{"formula": "Ge(100)-(2×1), with one H on each dimer atom versus methylated amorphous SiO2 (a model of SiOCH), with 2.8 Si-CH3 and 1.4 OH per nm²", "case": "initial uptake of bis(ethylcyclopentadienyl)ruthenium with no inhibitor, precursor at 10 Pa", "xc": "transition-state theory on rev-vdW-DF2//r2SCAN+rVV10 (no better than guessing on published processes)", "remark": "this method missed its lab check on sticking probabilities; first steps on ideal surfaces, not a film's selectivity; one patch of a glass that a learned potential made; the limits are for a further step that takes 1 s or no time; the slab may have a lower form; this approach missed its lab check on selectivity; uptake on SiOCH may be too high", "lower limit of log₁₀[r_uptake(H-terminated Ge)/r_uptake(SiOCH)] at 150 °C": -0.7, "log10 uptake rate ratio (H-terminated Ge/SiOCH, 150 °C, upper bound)": 2.2}